According to B2GP-PLYP-D3(BJ)//ωB97X-D3(BJ), the gas-phase dissociation AlMe(iBu) → Al(iBu) + CH3 (remark: not checked against measurements) has a bond dissociation energy at 0 K of 1.92 eV. At the r²SCAN-D4//ωB97X-D3(BJ) level, the gas-phase dissociation Mo(NtBu)F2 → MoF2 + NtBu (remark: not checked against measurements) shows a bond dissociation energy at 0 K of 4.84 eV. According to B2GP-PLYP-D3(BJ)//ωB97X-D3(BJ), the gas-phase dissociation SiMeI → SiI + CH3 (remark: not checked against measurements) has a bond dissociation energy at 0 K of 2.94 eV. At the PBE0-D3(BJ)//ωB97X-D3(BJ) level, the gas-phase dissociation Si(iPr)F3 → SiF3 + iPr (remark: not checked against measurements) shows a bond dissociation energy at 0 K of 3.81 eV. At the B2GP-PLYP-D3(BJ)//ωB97X-D3(BJ) level, the gas-phase dissociation ZnFCl → ZnF + Cl (remark: not checked against measurements) shows a bond dissociation energy at 0 K of 4.29 eV. According to PBE0-D3(BJ)//ωB97X-D3(BJ), the gas-phase dissociation Al(NEtMe)2 → Al(NEtMe) + NEtMe (remark: not checked against measurements) has a bond dissociation energy at 0 K of 1.95 eV. According to CCSD(T)//ωB97X-D3(BJ), the removal of one bromine atom from an isolated SiOFBr molecule to leave SiOF (remark: not checked against measurements) has a bond dissociation energy at 0 K of 3.66 eV. At the ωB97M-V//ωB97X-D3(BJ) level, the gas-phase fragmentation of Hf(SH) into atomic hafnium and SH (remark: not checked against measurements; an atom's spin-orbit lowering may be too small; the neutral has a lower form) shows a bond dissociation energy at 0 K of 3.76 eV.